Simulation summary

When orthorhombic antipolar ZrO$_2$ (space group No. 61, Pbca) containing germanium on 6.25% of its cation sites (epitaxially strained to the (111) plane of the polar phase at +3% biaxial strain, in its own lowest-energy orientation, single Zr$_{30}$Ge$_2$O$_{64}$ SQS) is calculated with PBEsol (remark: not checked against measurements), the energy difference with respect to the film in the monoclinic phase is 88.8 meV per formula unit.